Q: What does SevenNet-l3i5 (machine-learned potential) give for Cs2TlMnCl6 (space group Fm-3m) (remark: without LO-TO splitting)?
A: The ω_max(Γ) is 262 cm⁻¹.

Q: What does PET-MAD-S 1.6+D3(BJ) (machine-learned potential) give for Hf2Sn3S9Se (space group Cm) (remark: without LO-TO splitting)?
A: The ω_max(Γ) is 343 cm⁻¹.

Q: What does DFT-PBEsol give for V2W (space group P-3m1) (remark: without LO-TO splitting)?
A: The ω_max(Γ) is 254 cm⁻¹.

Task: estimate the DFT-PBEsol result for BaScCuTe3 (space group P2_1/m) (remark: without LO-TO splitting).
Answer: ω_max(Γ) 232 cm⁻¹